transition-state theory on r2SCAN+rVV10 predicts that the reaction C2H3O2* → C2H3O* + O* at a full inhibitor layer of acetic acid (bound by AcOH → C2H3O2* + ½ H2; 6.7 per nm²) on bare copper(111) (A = 1.48 nm² per cell) (remark: this method missed its lab check on layers' densities and losses) has a base-10 logarithm of the forward frequency factor in s⁻¹ at 250 °C of 13.2 and a log10 k_fwd (k_fwd in s⁻¹) at 250 °C of -8.8.

transition-state theory on r2SCAN+rVV10 gives the reaction C2H5S* → C2H4 + SH* at a full inhibitor layer of diethyl sulfide (bound by Et2S → C2H5S* + C2H5*; 2.7 per nm²) on bare W(110) (1.48 nm² cell) (remark: this method missed its lab check on layers' densities and losses; a higher saddle may lie on the way; with estimated vibrations) a base-10 logarithm of the forward frequency factor in s⁻¹ at 250 °C of 13.2 and a log10 k_fwd (k_fwd in s⁻¹) at 250 °C of 0.1.

transition-state theory on r2SCAN+rVV10 predicts that the reaction C2H3O2* → C2H3O* + O* at a full inhibitor layer of acetic acid (bound by AcOH → C2H3O2* + ½ H2; 7.6 per nm²) on bare Ru(0001) (1.57 nm² cell) (remark: this method missed its lab check on layers' densities and losses; other bonds change too) has a base-10 logarithm of the forward frequency factor in s⁻¹ at 250 °C of 13.4 and a log10 k_fwd (k_fwd in s⁻¹) at 250 °C of -12.9.